DFT results

Crystal	Symmetry	System	Functional	Remark	Result
Al3AsSb2	P3m1	-	HSE12s	-	calculated E_g (direct) 1.065 eV
ZnLiPt	I4mm	using the PtAuZn cell parameters	r²SCAN	-	bulk resistivity at room temperature 11.5 μΩ cm
NiLiBr4	I-4	-	GGA-PBEsol	not the ground state; without LO-TO splitting	maximum zone-center phonon frequency (no LO-TO splitting) 308 1/cm
MgLiRbS2	I-4m2	-	MACE-MPA-0+D3(BJ) (machine-learned potential)	without LO-TO splitting	maximum zone-center phonon frequency (no LO-TO splitting) 390 1/cm